ordered Ta$_{0.75}$Nb$_{0.25}$Mo (Im-3m, #229) | PET-OMat-S (machine-learned potential) | mixing energy relative to Ta$_{3}$Mo$_{5}$ and Ta$_{3}$Nb$_{5}$ in the Im-3m structure -41.24 meV per atom | Poisson's ratio from the Hill-averaged bulk and shear moduli 0.378 | longitudinal acoustic velocity (polycrystalline average) 4.866 km/s | transverse elastic wave velocity in the polycrystal 2.155 km/s | Θ$_{D}$ (elastic) 282.3 K